[r²SCAN] Heusler AuAgZn2: lowest optical phonon frequency at Γ (imaginary shown as negative) = 96.57 cm-1
[GGA-PBEsol] GaIn2Sb3 (Cmcm, #63): volumetric mass density = 5.965 g cm⁻³, mean NN distance = 2.789 Å, unit-cell parameter a = 4.486 Å, unit-cell edge length b = 27.55 Å, lattice parameter c = 5.989 Å, mean Sb-site bond distance (CN = 3) = 2.843 Å